ZrN in Fm-3m, P trapped at a vacancy of Zr
functional: r2SCAN
remark: not checked against measurements
log10 of the vacancy-to-host-atom ratio at which half of the phosphorus is trapped at 100 °C: -35.6
log10 of the vacancy-to-host-atom ratio at which half of the phosphorus is trapped at 400 °C: -20.0
log10 of the vacancy-to-host-atom ratio at which half of the phosphorus is trapped at 800 °C: -12.8